DFT results

formula, symmetry, case, functional, remark, isotropic part of the ⁸⁹Y hyperfine tensor [MHz], ⁸⁹Y dipolar hyperfine coupling constant T (A∥ = A_iso + 2T) [MHz]
cubic Y₂O₃, "Ia3̄, cubic", "Sn substitutional on Y (Sn_Y), charge 0, spin 1/2, on the Y site with 6 O at a mean 2.28 Å, about S6 symmetry, nucleus: Y with 6 O at 2.28 to 2.29 Å, 5.3 Å from the atom with the most spin, mean of 6 alike", PBEsol on HSE06 geometries, this charge is never the stable one; the isotropic part lacks core polarization, -3.01, -0.06